## V_O + 2 H near the a-Hf0.5Zr0.5O2/a-SiO2 interface, 1.2 Å into the amorphous Hf0.5Zr0.5O2 from interface 1
TASK results
remark: one site in one model; the passivant doesn't stay bonded at the defect; a nearby site is lower; a lower state of another sort isn't counted; its depth differs with its charge; the same calculation in HSE06 missed its lab check
Fermi level above the amorphous Hf0.5Zr0.5O2 VBM at which charge states +4 and +2 have equal formation energy: 2.06 eV